DFT results

We ran ωB97M-V/SMD//B3LYP-D4 on the reaction in which peracetic acid oxidizes the Ge–Si bond of the SiGe model cluster Ge(SiH$_{3}$)$_{2}$F–SiH$_{3}$ in water (multistep oxidation in 1 M etchant with 3 extra explicit solvent waters) (remark: this method missed its lab check) and found that its Gibbs energy of the reactant complex relative to the separated reactants (25 °C) is 17.6 kJ/mol, its Gibbs energy of the first transition state relative to the separated reactants (Si-O forms and H transfer, 25 °C) is 73.8 kJ/mol, its Gibbs energy of the intermediate relative to the separated reactants (with the bond whole, 25 °C) is 73.5 kJ/mol, its Gibbs energy of the second transition state relative to the separated reactants (Ge-O forms, Ge-Si breaks, O-O breaks and H transfer, 25 °C) is 84.9 kJ/mol and its Gibbs energy of the product complex relative to the separated reactants (25 °C) is -430.3 kJ/mol.
When Si–Si bond cleavage in the silicon cluster model SiH$_{2}$(SiH$_{3}$)-SiH$_{3}$ by HF$_{2}$⁻ in the presence of NH$_{4}$⁺ in aqueous solution (microsolvated by 3 additional H2O, c(preassociated etchant) = 1 mol/L, associative path) is calculated with ωB97M-V/SMD//B3LYP-D4 (remark: this method missed its lab check), the Gibbs energy of the reactant complex relative to the separated reactants (25 °C) is 27.9 kJ/mol, the Gibbs energy of the first transition state relative to the separated reactants (Si-F forms and 2 H transfers, 25 °C) is 75.8 kJ/mol, the Gibbs energy of the intermediate relative to the separated reactants (adduct, 25 °C) is 68.1 kJ/mol, the Gibbs energy of the second transition state relative to the separated reactants (Si-Si breaks and H transfer, 25 °C) is 101.5 kJ/mol and the Gibbs energy of the product complex relative to the separated reactants (25 °C) is -61.5 kJ/mol.
When Nb$_{4}$B$_{3}$C$_{2}$ (Cmcm, orthorhombic) (r²SCAN geometry, c < a < b setting) is calculated with r²SCAN + spin-orbit coupling + Boltzmann transport with a constant mean free path (remark: the same calculation in r2SCAN missed its lab check; so anisotropic that a polycrystal's value can lie far from the mean), the ordinary weak-field Hall coefficient at 295 K (negative if electron-like) (field along a) is -4.70 ×10⁻¹⁰ m³/C, the ordinary weak-field Hall coefficient at 295 K (negative if electron-like) (field along b) is -5.62 ×10⁻¹⁰ m³/C, the ordinary weak-field Hall coefficient at 295 K (negative if electron-like) (field along c) is -5.02 ×10⁻¹⁰ m³/C and the ordinary weak-field Hall coefficient at 295 K (negative if electron-like) (averaged over directions) is -5.11 ×10⁻¹⁰ m³/C.
When substitutional Zr on the Ga site in ZnInGaO$_{4}$ (indium gallium zinc oxide) (R3m, rhombohedral) (ordered structure, +1 charge state, defect concentration 1×10²⁰ cm⁻³, 300 K, RTA, electron-phonon scattering neglected) is calculated with HSE06 (partly with r²SCAN force constants) + T-matrix and Boltzmann transport (remark: the same calculation in r2SCAN missed its lab check on dopants that give free carriers; the defect's scattering is probably a little low; the real, disordered material conducts heat much less well), the phonon frequency (below which 50% of the heat is carried) is 1.8 THz and the phonon mean free path (below which 50% of the heat is carried) is 180 nm.
We ran transition-state theory on ωB97M-V//r²SCAN+rVV10 on the reaction N-H* + Hf(NEtMe)4 → N-Hf(NEtMe)3* + HNEtMe (Hf(NEtMe)4 = tetrakis(ethylmethylamido)hafnium) at a full inhibitor layer of acetic acid (bound by AcOH + NH2* → C2H3O2* + NH3; 4.3 per nm²) on amorphous Si$_{3}$N$_{4}$ film surface with NH$_{2}$ and NH site densities of 4.3 and 4.3 nm⁻², respectively (surface cell area 1.16 nm², p = 10 Pa) (remark: not checked against measurements; crowded by its periodic images; its edge-sharing tetrahedra may be unusually reactive; one patch of a glass that a learned potential made; the slab has a lower form; with estimated vibrations) and found that its Arrhenius activation energy of the reaction from the adsorbed state (250 °C) is 1.89 eV and its log10 of the rate constant of the reaction from the adsorbed state in s⁻¹ (250 °C) is -8.3.
When the reaction Ga* + 3 F* + 2 CH4(g) → Ga vacancy + GaF(CH3)2(g) + 2 HF(g) at a top Ga atom (originally bonded to 5 F) on GaF3(01-12) at its fivefold site (2.01 nm² cell) is calculated with HSE06-D3(BJ)//r²SCAN+rVV10 (remark: r2SCAN+rVV10 missed its lab check on which materials etch), the overall reaction energy per atom removed is 5.65 eV.
We ran RPBE on Si-site Cl at the symmetric tilt grain boundary with (103) boundary plane and [010] tilt axis in C11b WSi$_{2}$ (one impurity atom per 1.00 nm²) (remark: not checked against measurements) and found that its segregation energy from a substitutional site in bulk WSi2 (negative if bound) (most stable site) is -1.40 eV.
When the gas-phase dissociative electron attachment e⁻ + CFBrI2 → CBrI2⁻ + F is calculated with PBE0-D3(BJ)//ωB97X-D3(BJ) (remark: not checked against measurements), the thermochemical threshold energy at 0 K is 1.88 eV.
When a Pt substitutional in diamond-cubic germanium (Fd-3m, cubic) (M$_{tot}$ = 1 μ_B at q = -1, M$_{tot}$ = 0 μ_B at q = -2) is calculated with HSE06 (remark: the spin is unsure), the mass-weighted displacement ΔQ between the charge states (-1/-2) is 3.71 amu^½ Å and the largest displacement of an atom between the charge states (-1/-2) is 0.16 Å.
We ran RPBE//rev-vdW-DF2 on SiH$_{3}$OH* → SiH$_{2}$OH* + H* on Ru(0001) (remark: it probably has a faster way to split; no saddle was found on the path; a reactant or product has no intact minimum) and found that its energy of the proposed path's top relative to the gas-phase reactant is -1.80 eV.
When [Y(H$_{2}$O)$_{8}$]³⁺(aq) (geometry: square antiprism, spin state: singlet) is calculated with ωB97M-V/SMD//B3LYP-D4 with no outer waters, the intrinsic atomic orbital charge on Y is 1.52 e, the mean intrinsic atomic orbital charge per water ligand is 0.18 e and the intrinsic atomic orbital charge on the most positive H is 0.436 e.
When an O atom (bonded to 1 In and 2 Ga; 2.79 Å from the defect) at an O vacancy holding one H (charge +1; as H on metal; the missing O was bonded to 1 Ga and 2 Zn; nearest metals Ga at 1.8 Å, Zn at 2.0 Å, Zn at 2.5 Å, Zn at 3.5 Å and Zn at 3.7 Å) in non-crystalline In–Ga–Zn oxide with [In]:[Ga]:[Zn] = 1:1:2 is calculated with HSE06 on r²SCAN geometries (remark: such values missed their lab check; a learned potential made the glass), the quadrupole coupling C_Q of ¹⁷O is 6.16 MHz.
When NiAs-type PtBi (P63/mmc) ((10-10) top surface, current in that plane and perpendicular to [-12-10], single crystal with fully diffuse surfaces) is calculated with r²SCAN + a Boltzmann size-effect model (remark: not checked against measurements; its bulk resistivity comes from a calculation that missed its lab check), the thin-film resistivity at 295 K (5 nm thick) is 27.3 μΩ cm, the thin-film resistivity at 295 K (10 nm thick) is 21.4 μΩ cm and the thin-film resistivity at 295 K (20 nm thick) is 17.8 μΩ cm.
We ran r²SCAN+rVV10 on rescaled PBEsol geometries on the Al-terminated (100) surface of RuAl (ruthenium aluminide) (Pm-3m, cubic) (unreconstructed surface) (remark: not checked against measurements) and found that its work function is 3.2 eV.
We ran PBEsol on the 60° dislocation with Burgers vector 1/2⟨110⟩ in Ag (silver) (Fm-3m, cubic) (1/2⟨110⟩(111) slip system, dislocation line along ⟨110⟩, dipole array with a core–core distance of 25 Å) (remark: not checked against measurements; includes a splitting whose width the cell sets) and found that its core energy (core radius b) is 0.044 eV/Å.
When the gas-phase reaction Sn(nPr)4 → SnH(nPr)3 + propene is calculated with transition-state theory on ωB97M(2)//PBE0-D3(BJ) (remark: not checked against measurements), the log10 of the high-pressure rate constant in s⁻¹ (200 °C) is -20.2, the log10 of the high-pressure rate constant in s⁻¹ (300 °C) is -14.2 and the log10 of the high-pressure rate constant in s⁻¹ (400 °C) is -10.0.
When the ligand transfer F* + Al(CH3)3 → CH3* + AlF(CH3)2, which hands CH3 to a top Y atom (originally bonded to 8 F) on YF3(010) (1.66 nm² cell) is calculated with transition-state theory on ωB97M-V//r²SCAN+rVV10 (remark: r2SCAN+rVV10 missed its lab check on barriers; a higher saddle may lie on the way; a lower path may exist; the products lie above the transition state; the saddle may be that of another motion), the log10 of the rate of crossing the barrier in s⁻¹ (from the gas at 1 Torr, per free site, 250 °C) is -0.4, the log10 of the rate of crossing the barrier in s⁻¹ (from the gas at 1 Torr, per free site, 350 °C) is -0.3, the log10 of the rate constant of crossing the barrier in s⁻¹ (from the adsorbed state, 150 °C) is -0.9, the log10 of the rate constant of crossing the barrier in s⁻¹ (from the adsorbed state, 250 °C) is 1.8 and the log10 of the rate constant of crossing the barrier in s⁻¹ (from the adsorbed state, 350 °C) is 3.6.
We ran RPBE on rescaled rev-vdW-DF2 geometries on Pt_Si in NiSi(010) (Ni/Si-terminated, site depth 5.0 Å) (axis convention b < a < c) (remark: the same calculation in rev-vdW-DF2 missed its lab check on pure metals) and found that its substitution energy (Pt taken from solid Pt, Si returned to solid Si) is 1.38 eV.
We ran rev-vdW-DF2 on the reaction MoF* + H* → Mo* + HF* on Mo/N-terminated β-Mo2N(001) (remark: this method puts whole depositions too far uphill) and found that its reaction energy (each species adsorbed separately) is 2.15 eV.
We ran LDA on the polar Pca2₁ phase of ZrO$_{2}$ doped with N on 3.12% of anion sites and compensated by vacancies on 1.56% of O sites (monodomain (001) epilayer, biaxial strain ε$_{∥}$ = +2%, Zr$_{32}$O$_{61}$N$_{2}$ cell, longest lattice axis as 1, direction of P from the fluorite parent as 3) (remark: not checked against measurements) and found that its elastic constant C11 is 319 GPa, its elastic constant C22 is 368 GPa, its elastic constant C33 is 352 GPa, its elastic constant C23 is 120 GPa, its elastic constant C13 is 102 GPa and its elastic constant C12 is 111 GPa.
When a surface Mo atom (bonded to 2 H and 10 Mo, and to Si of the adsorbate; 0.1 Å above the adsorbate-free surface's top heavy atom) beside reacted trisilylamine (split into H7NSi3 (on Mo) and 2 × H (on Mo)) on Mo(110) (clean surface) (θ = 0.89 nm⁻²) is calculated with PBEsol ΔSCF on r²SCAN+rVV10 geometries (remark: its lab check passed, but had no case like this; other products may be lower), the core-level Mo 3d5/2 binding energy (from the Fermi level, calibrated to one measured line) is 227.75 eV and the core-level Mo 3d5/2 binding-energy shift (relative to the substrate's own line) is -0.15 eV.
We ran PBE0-D3(BJ)//ωB97X-D3(BJ) on the gas-phase dissociation SbH2(NHMe) → SbH(NHMe) + H (remark: not checked against measurements) and found that its bond dissociation energy at 0 K is 2.59 eV.
We ran rev-vdW-DF2 on RhCp(CO)2 adsorbed on Rh(111) precovered with 10.2 O per nm² (1.57 nm² cell) and found that its net Bader charge on the adsorbate is 0.33 e, its work function change on adsorption is -1.13 eV and its highest harmonic wavenumber of the adsorbate is 3165 cm-1.
When the aluminum–lead neutral-atom pair in isolation (lowest-lying state found, unrestricted orbitals) is calculated with scalar-relativistic r²SCAN, the net number of unpaired spins (1.2 Å apart) is 1, the net number of unpaired spins (1.3 Å apart) is 1, the net number of unpaired spins (1.4 Å apart) is 1, the net number of unpaired spins (1.5 Å apart) is 1, the net number of unpaired spins (1.6 Å apart) is 1 and the net number of unpaired spins (1.8 Å apart) is 1.
We ran r2SCAN on the coherent Rh(111)/Ru(0001) interface doped with H (1 solute per 0.75 nm², 1:1 surface unit cell match, twist angle 0°, Ru strain -0.6% and -0.6%) (remark: not checked against measurements; an idealized interface, with no sites tried inside the Ru; the host has moments that may be an artifact; the conductor would break within itself first) and found that its free-surface segregation energy from an interstitial site in bulk Rh (negative if bound) (solute on the Ru fracture surface) is -0.93 eV.
We ran PBE0-D3(BJ)//ωB97X-D3(BJ) on the gas-phase dissociative electron attachment e⁻ + CH2(SiMe3)2 → (CH3)3SiCH2Si(CH2)(CH3)2 + H⁻ (parent molecule: bis(trimethylsilyl)methane) (remark: not checked against measurements) and found that its thermochemical threshold energy at 0 K is 3.58 eV.
When substitutional P on the O site in baddeleyite-type hafnium oxide (O_3c site, defect charge +5, P relaxed to an interstitial-like position next to the vacated site, n$_{def}$ = 1×10²⁰ cm⁻³, without scattering by free carriers) is calculated with r²SCAN + T-matrix and Boltzmann transport (remark: this method missed its lab check on dopants that give free carriers; the defect's scattering is probably a little low; the host's anharmonic force constants fit less well than usual), the mean phonon-defect scattering rate (1.5 THz) is 18 ns⁻¹, the mean phonon-defect scattering rate (2 THz) is 60 ns⁻¹, the mean phonon-defect scattering rate (3 THz) is 140 ns⁻¹, the mean phonon-defect scattering rate (4 THz) is 160 ns⁻¹, the mean phonon-defect scattering rate (6 THz) is 190 ns⁻¹ and the mean phonon-defect scattering rate (8 THz) is 210 ns⁻¹.
We ran HSE06 on an O vacancy in amorphous In-Ga-Zn oxide (In:Ga:Zn = 4:2:3) (168-atom sample no. 1, Fermi level at the conduction band minimum, against ½O2) (remark: a learned potential made the glass; not checked against measurements; corrected for the glass's own relaxation) and found that its formation energy at the most stable site (charge +2) is 1.91 eV.
We ran r²SCAN on r²SCAN+rVV10 geometries on an antipolar o-Hf$_{0.5}$Zr$_{0.5}$O$_{2}$ (001) film (Pbca, freestanding, 6 cation layers thick) (Miller indices referred to a 10.0 × 5.2 × 5.1 Å cell, alternating Hf and Zr planes, under -1.5% biaxial strain, clean surfaces) (remark: not checked against measurements) and found that its surface energy (mean of both faces, relative to the equally strained crystal) is 1.9 J/m², its energy relative to the bulk monoclinic (P21/c) phase without strain is 562.0 meV per cation, its energy of the equally strained crystal that it was cut from relative to the bulk monoclinic (P21/c) phase without strain is 71.5 meV per cation and its magnitude of the difference between its faces' vacuum levels is 0.00 eV.
We ran transition-state theory on optB88-vdW//r²SCAN+rVV10 (no better than guessing on published processes) on the initial uptake of MoCl5 after the inhibitor (dimethylamino)trimethylsilane (100 Pa; a full layer wherever it stays) on amorphous Si3N4 with 4.3 NH2 and 4.3 NH per nm² versus amorphous SiO2 with 4.1 OH per nm² (precursor at 10 Pa) (remark: r2SCAN+rVV10 missed its lab check on sticking probabilities; first steps on ideal surfaces, not a film's selectivity; one patch of a glass that a learned potential made; the slab has a lower form; this approach missed its lab check on selectivity) and found that its log10 of the uptake rate on Si3N4 over that on SiO2 (250 °C) is 13.7.
When gaseous AgCl(N2) (name: chloro(dinitrogen)silver) is calculated with ωB97M-V without VV10//ωB97X-D3(BJ) (remark: not checked against measurements), the mean static electronic polarizability is 8.26 Å³.
We ran r²SCAN-D4//ωB97X-D3(BJ) on the ZrF + H channel of gas-phase ZrHF dissociation (remark: not checked against measurements; a ground state's spin is unsure) and found that its bond dissociation energy at 0 K is 3.08 eV.